α-cristobalite SiO2(101) slab bearing 4.9 single silanols (≡Si-OH) per square nanometer of surface, band of the antisymmetric C-H stretch of CH3 bonded to O (6 modes per cell) at the reacting site before the step O-Hf(OMe)3* + H2O → O-Hf(OH)(OMe)2* + MeOH (earlier: Hf(OMe)4 monomer binds at O-H and loses OMe as MeOH), lateral cell size 1.6 nm² / PBEsol / average interatomic distance in the bonds that stretch: 1.106 Å
amorphous Si3N4 with 4.3 NH2 and 4.3 NH per nm², band of the Si-N stretch of NH bonded to Hf and Si (mixed with the bend of NH bonded to Hf and Si; one mode per cell) at the reacting site after the step N-H* + HfCl4 → N-HfCl3* + HCl, 1.2 nm² cell / rev-vdW-DF2 (remark: one small patch, and a learned potential made the glass; the product may have lower forms) / average interatomic distance in the bonds that stretch: 1.716 Å
Ir(111) with a (2×2) O adlayer at quarter-monolayer coverage in fcc hollows, band of the O-H stretch of weakly hydrogen-bonded OH bonded to two Ir (one mode per cell) at the reacting site after the step Ru(EtCp)2 → C14H17Ru* + H* (Ru(EtCp)2 dissociates at a C-H bond of an ethyl's CH3), lateral cell size 1.0 nm² / r2SCAN+rVV10 (remark: the product may have lower forms) / average interatomic distance in the bonds that stretch: 0.972 Å / Cartesian interatomic force constant along the bond: 44.9 eV/Å² / H-bond contact distance between H and C: 2.46 Å
OH-terminated amorphous InGaZnO4 (6.9 OH nm⁻²), band of the antisymmetric Zn-O stretch of O bonded to Al and two Zn (one mode per cell) at the reacting site after the step O-AlCl2* + H2O → O-AlCl(OH)* + HCl (earlier: AlCl3 monomer binds at O-H and loses Cl as HCl), lateral cell size 1.2 nm² / r2SCAN+rVV10 (remark: one small patch, and a learned potential made the glass; the product may have lower forms) / average interatomic distance in the bonds that stretch: 1.943 Å
otherwise H-covered Si(110), band of the Si-Cl stretch of Cl bonded to Si (mixed with the motion of the slab's own bonds; one mode per cell) at the reacting site after the step GaCl3(g) → GaCl2* + Cl* (at two bonded surface atoms (bare Si and bare Si)), 1.3 nm² cell / r2SCAN+rVV10 (remark: the product may have lower forms) / average interatomic distance in the bonds that stretch: 2.090 Å / Cartesian interatomic force constant along the bond: 12.6 eV/Å²
bare hexagonal La2O3(0001), band of the Si-O stretch of O bonded to three La and Si (mixed with the symmetric N-C stretch of CH3 bonded to N; the higher in wavenumber of 2 such; one mode per cell) at the reacting site after the step SiMe3(NMe2) → SiMe3* + NMe2*, lateral cell size 1.2 nm² / PBEsol (remark: the product may have lower forms) / average interatomic distance in the bonds that stretch: 1.664 Å
bare (110)-oriented Mo, band of the C-H stretch of CH bonded to two C and two Mo (the lower in wavenumber of 2 such; one mode per cell) at the reacting site after the step aniline → NHPh* + H* (aniline dissociates at a bond to H), lateral cell size 1.1 nm² / r2SCAN+rVV10 (remark: the product may have lower forms) / average interatomic distance in the bonds that stretch: 1.106 Å / Cartesian interatomic force constant along the bond: 27.1 eV/Å²
bare GaN(10-10) surface with no adsorbates, band of the symmetric C-H stretch of CH3 bonded to N (8 modes per cell) at the reacting site after the step Hf(NMe2)4 → Hf(NMe2)3* + NMe2*, lateral cell size 1.0 nm² / r2SCAN+rVV10 (remark: the product may have lower forms) / average interatomic distance in the bonds that stretch: 1.100 Å / Cartesian interatomic force constant along the bond: 27.9 eV/Å²